{"compound": "F6 Hg2 Mn1", "space_group": "C2/c", "method": "r²SCAN+U+rVV10", "formation energy [eV/atom]": -2.1}
{"compound": "Co2 Fe1 Zn1", "space_group": "Fm3̄m", "method": "r²SCAN", "formation energy [eV/atom]": -0.1}
{"compound": "VSe2", "space_group": "Pnnm", "method": "r²SCAN+D4", "formation energy [eV/atom]": -0.8}
{"compound": "Co8 La1 Th3", "space_group": "P4̄m2", "method": "r²SCAN", "formation energy [eV/atom]": 0.0}
{"compound": "C2 Hf2 N1 Ta1", "space_group": "R3̄m", "method": "r²SCAN", "formation energy [eV/atom]": -1.2}
{"compound": "AgSn2Bi3", "space_group": "P3m1", "method": "r²SCAN+rVV10", "formation energy [eV/atom]": 0.0}
{"compound": "Be2 Cu2 Ge1 O5", "space_group": "P2₁/m", "method": "r²SCAN+rVV10", "formation energy [eV/atom]": -1.9}
{"compound": "TiCoZnSb2", "space_group": "Aem2", "method": "r²SCAN+rVV10", "formation energy [eV/atom]": -0.4}
{"compound": "Cr1 Ta1 Ti1", "space_group": "C2", "method": "r²SCAN", "formation energy [eV/atom]": 0.0}
{"compound": "Mg5 N2 Te2", "space_group": "P4/mmm", "method": "r²SCAN+rVV10", "formation energy [eV/atom]": -0.9}
{"compound": "Co1 Hf1 La1 Si1", "space_group": "Amm2", "method": "r²SCAN", "formation energy [eV/atom]": -0.5}
{"compound": "BaMo2O7", "space_group": "P21/c", "method": "r²SCAN", "formation energy [eV/atom]": -2.4}
{"compound": "Fe1 Si1 Ta1", "space_group": "Pnma", "method": "GGA-PBEsol", "formation energy [eV/atom]": -0.7}
{"compound": "Ta3N2", "space_group": "R-3c", "method": "r²SCAN", "formation energy [eV/atom]": -1.1}
{"compound": "GeRuO3", "space_group": "Cmc21", "method": "r²SCAN", "formation energy [eV/atom]": -1.4}
{"compound": "Cr1 Nb12 O9", "space_group": "I4mm", "method": "r²SCANh", "formation energy [eV/atom]": -1.8}
{"compound": "Ag2 Fe1 Mg1", "space_group": "Pmma", "method": "r²SCAN", "formation energy [eV/atom]": 0.0}
{"compound": "Nb1 Pd3 Te3", "space_group": "P2₁/m", "method": "r²SCAN+rVV10", "formation energy [eV/atom]": -0.4}
{"compound": "Bi1 O4 Pt1", "space_group": "C2/m", "method": "r²SCAN+rVV10", "formation energy [eV/atom]": -0.9}
{"compound": "C1 Ge1 Zn1", "space_group": "P1", "method": "r²SCAN", "formation energy [eV/atom]": 0.1}
{"compound": "Be1 Mo1 N4 W1 Zn1", "space_group": "P3m1", "method": "r²SCAN", "formation energy [eV/atom]": -0.7}
{"compound": "As1 Ba2 F1 O4", "space_group": "C2/m", "method": "r²SCAN+rVV10", "formation energy [eV/atom]": -2.9}
{"compound": "Ba2 In2 N4 Sn1", "space_group": "C2/m", "method": "r²SCAN", "formation energy [eV/atom]": -0.4}
{"compound": "Al2 O4 V1", "space_group": "P3̄m1", "method": "r²SCAN+U", "formation energy [eV/atom]": -3.0}